Formula	Symmetry	System	Theory	Remark	Result
α-quartz SiO₂	-	complex formed by Si-site P and Si-site Zr, charge 0, spin 1/2, about C1 symmetry, nucleus: P with 4 O at 1.58 to 1.73 Å, part of the defect and with the most spin	DFT-HSE06	this charge is never the stable one; the isotropic part lacks core polarization	³¹P Fermi contact hyperfine constant 3338 MHz; dipolar ³¹P hyperfine coupling T (A∥ = A_iso + 2T) 150 MHz
2H-WS₂	-	complex formed by S-site N and H in an interstitial position, 2H polytype, at the measured lattice, charge 0, C3v symmetry, local vibrational mode: the highest of 4, mainly a stretch of N-H	DFT-r2SCAN	-	mode kinetic energy fraction on the defect H 0.93; mode kinetic energy fraction on the defect N 0.07; angle of the mode eigenvector to the crystallographic c axis at the defect's hydrogen atom 0 °
the reaction RuCl2(CO)3* → RuCl(CO)3* + Cl* on Ru(0001) precovered with 3.9 Cl per nm²	-	1.02 nm² cell	harmonic transition-state theory on r2SCAN+rVV10//rev-vdW-DF2	the same calculation in rev-vdW-DF2 missed its lab check on clean surfaces' barriers; any barrier to entering the layer is left out; may be too fast, as any rise to the separated fragments isn't counted	log₁₀ of the reaction probability per gas-surface collision at 300 °C, without blocking by the layer 0.0
monoclinic HfO₂	P2₁/c	O-site Se, charge +1, spin 1/2, on the O site with 3 Hf at a mean 2.08 Å, about C1 symmetry, nucleus: O with 3 Hf at 2.08 to 2.16 Å, 3.02 Å from the atom with the most spin	DD-PBE0 on HSE06 geometries	this charge is never the stable one	isotropic ¹⁷O HFCC -7.44 MHz; ¹⁷O anisotropic hfi parameter (A∥ − a)/2 -3.98 MHz; ¹⁷O NQCC 1.82 MHz; atomic spin population (Voronoi partitioning) 0.028 electrons
diffusion of the Si self-interstitial along the coincidence interface of tetragonal MoSi2(110) with Ta-terminated WC-type TaN(0001)	-	4:9 lattice match, 0.1° rotation, strains of 2.8% and 2.5% in TaN	RPBE	the same calculation in r2SCAN missed its lab check; an idealized interface	diffusion barrier along [-111] 0.89 eV; in-plane migration barrier perpendicular to [-111] 0.89 eV; lowest-direction migration energy relative to bulk 0.51 eV; migration barrier in the easiest direction minus the bulk's, plus the segregation energy -1.39 eV
a single Sn adatom at an A step (with a square microfacet) of Ir(111)	-	-	transition-state theory on PBEsol with r2SCAN+rVV10's prefactor	the same calculation in r2SCAN+rVV10 missed its lab check on barriers; only a scale, as the barrier is under 3 kT	adatom jump rate per path on the terrace at 400 °C 1.2e+11 s⁻¹
N-for-O substitution in amorphous Ga-Zn oxide with 1 Ga to every 1 Zn	-	site-averaged value	DFT-HSE06	a learned potential made the glass; not checked against measurements, and a related check on crystals missed; a single hole may be bound too weakly	effective correlation energy U 0.35 eV
ZnO	P6₃mc	Hg on Zn's site at the perfect basal screw dislocation, Burgers vector 1/3⟨11-20⟩, line along ⟨11-20⟩, core structure: shuffle set, in the middle of a six-membered ring, one defect per 12.9 Å of line	HSE06 on r2SCAN geometries	not checked against measurements	lowest-formation-energy charge state in the dislocation core, EF at midgap 0.00 e; lowest-formation-energy charge state in the bulk crystal, EF at midgap 0.00 e